Computed values

the gas-phase dissociative electron attachment e⁻ + ZnEt(SMe) → ZnEt⁻ + SMe was studied in r2SCAN-D4//ωB97X-D3(BJ) (remark: not checked against measurements), where its thermochemical reaction threshold ΔE(0 K) equals 2.55 eV. the reaction GeCl3Br(g) + e⁻ → GeCl2Br⁺(g) + Cl⁻(g) + e⁻ was studied in B2GP-PLYP-D3(BJ)//ωB97X-D3(BJ) (remark: not checked against measurements), where its thermochemical reaction threshold ΔE(0 K) equals 8.52 eV. Within CCSD(T)//ωB97X-D3(BJ), the electron-attachment-induced cleavage of vapor-phase InH2I into neutral InH2 and the atomic iodine anion (remark: not checked against measurements) is found to have a thermochemical reaction threshold ΔE(0 K) of 0.09 eV. Within r2SCAN-D4//ωB97X-D3(BJ), the gas-phase ion-pair formation e⁻ + YCl2(OMe) → YCl2⁺ + OCH3⁻ + e⁻ (remark: not checked against measurements) is found to have a thermochemical reaction threshold ΔE(0 K) of 10.00 eV. Within PBE0-D3(BJ)//ωB97X-D3(BJ), S(OH)⁻ formation by electron attachment to gas-phase SO(OH) with loss of a neutral oxygen atom (remark: not checked against measurements) is found to have a thermochemical reaction threshold ΔE(0 K) of 3.49 eV. the gas-phase dissociative ionization e⁻ + ZnEt(nPr) → ZnEt + nPr⁺ (rearranged) + 2 e⁻ was studied in PBE0-D3(BJ)//ωB97X-D3(BJ) (remark: not checked against measurements), where its thermochemical reaction threshold ΔE(0 K) equals 9.91 eV. Within r2SCAN-D4//ωB97X-D3(BJ), the gas-phase dissociative ionization e⁻ + ReO(NMe2) → Re(NMe2)⁺ + O + 2 e⁻ (remark: not checked against measurements; a ground state's spin is unsure) is found to have a thermochemical reaction threshold ΔE(0 K) of 13.83 eV. Within CCSD(T)//ωB97X-D3(BJ), the gas-phase ion-pair formation e⁻ + Ir(allyl)(CO) → Ir(allyl)⁻ + CO⁺ + e⁻ (remark: not checked against measurements) is found to have a thermochemical reaction threshold ΔE(0 K) of 15.65 eV. the electron-induced dipolar dissociation of gaseous CH2=CF into H⁻ and C2HF⁺ (parent molecule: 1-fluorovinyl radical) was studied in B2GP-PLYP-D3(BJ)//ωB97X-D3(BJ) (remark: not checked against measurements), where its thermochemical reaction threshold ΔE(0 K) equals 12.69 eV. Within ωB97M-V//ωB97X-D3(BJ), the gas-phase ion-pair formation e⁻ + RhCp(NH3) → Rh(NH3)⁺ + Cp⁻ + e⁻ (remark: not checked against measurements) is found to have a thermochemical reaction threshold ΔE(0 K) of 7.46 eV. Within PBE0-D3(BJ)//ωB97X-D3(BJ), the gas-phase dissociative ionization e⁻ + InH3(OMe2) → InH2(OMe2)⁺ + H + 2 e⁻ (remark: not checked against measurements) is found to have a thermochemical reaction threshold ΔE(0 K) of 8.58 eV. AlH3⁻ production from (AlH3)2(g) by electron attachment with loss of neutral AlH3 was studied in PBE0-D3(BJ)//ωB97X-D3(BJ) (remark: not checked against measurements), where its thermochemical reaction threshold ΔE(0 K) equals 1.04 eV. Within B2GP-PLYP-D3(BJ)//ωB97X-D3(BJ), the gas-phase dissociative electron attachment e⁻ + tBu-amd → (CH3)3CNCNC(CH3)3⁻ (as loosely held pieces) + CH3 (parent molecule: the neutral radical of the N,N'-di-tert-butylacetamidinato ligand) (remark: not checked against measurements) is found to have a thermochemical reaction threshold ΔE(0 K) of 0.64 eV. the gas-phase dissociative electron attachment e⁻ + BCl2(NSi2H6) → BCl(NSi2H6)⁻ (rearranged) + Cl was studied in CCSD(T)//ωB97X-D3(BJ) (remark: not checked against measurements), where its thermochemical reaction threshold ΔE(0 K) equals 2.45 eV. dissociative electron ionisation of an isolated SbOBr2 molecule giving neutral SbBr2, O⁺ and 2 outgoing electrons was studied in CCSD(T)//ωB97X-D3(BJ) (remark: not checked against measurements), where its thermochemical reaction threshold ΔE(0 K) equals 16.41 eV. the gas-phase dissociative ionization e⁻ + pyridazine → C4H3N2 (SMILES [c]1ccnnc1) + H⁺ + 2 e⁻ was studied in B2GP-PLYP-D3(BJ)//ωB97X-D3(BJ) (remark: this method's mean absolute error is over its lab check's limit), where its thermochemical reaction threshold ΔE(0 K) equals 18.35 eV. the electron-induced dipolar dissociation of gaseous C2F5COF into F⁻ and rearranged CF2CF2CFO⁺ (parent molecule: pentafluoropropionyl fluoride) was studied in ωB97M-V//ωB97X-D3(BJ) (remark: not checked against measurements), where its thermochemical reaction threshold ΔE(0 K) equals 10.73 eV. Within CCSD(T)//ωB97X-D3(BJ), OH⁻ formation from gaseous GeF(OH)3 by electron-induced ion-pair dissociation, leaving GeF(OH)2⁺ (remark: not checked against measurements) is found to have a thermochemical reaction threshold ΔE(0 K) of 11.15 eV. Within B2GP-PLYP-D3(BJ)//ωB97X-D3(BJ), the gas-phase dissociative electron attachment e⁻ + TeMe(SiH3) → Te(SiH3) + CH3⁻ (remark: not checked against measurements) is found to have a thermochemical reaction threshold ΔE(0 K) of 2.19 eV. Within r2SCAN-D4//ωB97X-D3(BJ), the dipolar dissociation (DD) of an isolated NSi2H6 molecule by electron impact to give SiH3⁻ and isomerized SiH3N⁺ (parent molecule: disilylaminyl radical) (remark: not checked against measurements) is found to have a thermochemical reaction threshold ΔE(0 K) of 9.69 eV. the gas-phase dissociative ionization e⁻ + AuCl(N2) → AuCl⁺ + N2 + 2 e⁻ was studied in r2SCAN-D4//ωB97X-D3(BJ) (remark: not checked against measurements), where its thermochemical reaction threshold ΔE(0 K) equals 11.76 eV. the gas-phase dissociative ionization e⁻ + Se(OH)(OEt) → Se(OH)⁺ + OEt + 2 e⁻ was studied in B2GP-PLYP-D3(BJ)//ωB97X-D3(BJ) (remark: not checked against measurements; a structure keeps a stray imaginary mode), where its thermochemical reaction threshold ΔE(0 K) equals 11.50 eV. Within B2GP-PLYP-D3(BJ)//ωB97X-D3(BJ), the gas-phase dissociative electron attachment e⁻ + c-C3F6O → C3F5O (SMILES FC(F)(F)[C]1OC1(F)F) + F⁻ (parent molecule: hexafluoropropylene oxide) (remark: not checked against measurements) is found to have a thermochemical reaction threshold ΔE(0 K) of 1.59 eV. the reaction (COF)2(g) + e⁻ → OCFCO⁺(g) + F(g) + 2e⁻ (parent molecule: oxalyl fluoride) was studied in r2SCAN-D4//ωB97X-D3(BJ), where its thermochemical reaction threshold ΔE(0 K) equals 13.83 eV.